First-principles data

harmonic transition-state theory on optB88-vdW//rev-vdW-DF2 run on formation of cyclo[C(CH2CH3)CH2CHCHCHCH]* and H* from cyclo[C(CH2CH3)CH2CH2CHCHCH]* on the Ru(10-15) facet (remark: the same calculation in rev-vdW-DF2 missed its lab check on barriers) finished: log10 of the forward rate constant in s⁻¹ (200 °C) = 10.6, log10 of the forward rate constant in s⁻¹ (300 °C) = 11.0, log10 of the forward rate constant in s⁻¹ (400 °C) = 11.3, log10 of the backward rate constant in s⁻¹ (300 °C, per site at unit coverages) = 7.1, log10 of the reaction probability per collision from the gas (300 °C) = 0.0